{"compound": "amorphous HfO2 with 6.7 F per nm²", "system": "top Hf atom (originally bonded to 5 F and 1 O) carrying 4 NMe2 (the surface has 4 F fewer), 1.19 nm² cell", "method": "r2SCAN+rVV10", "remark": "a state may be metastable; one patch of a glass that a learned potential made; the surface is metastable, as it has a lower form", "q_Bader(Hf) [e]": 2.55, "total Bader charge on the ligands [e]": -2.32, "outward shift of the Hf atom [Å]": 1.15, "smallest bond length linking the hafnium atom to the surface [Å]": 2.12, "number of unbroken bonds between the Hf atom and the surface": 2}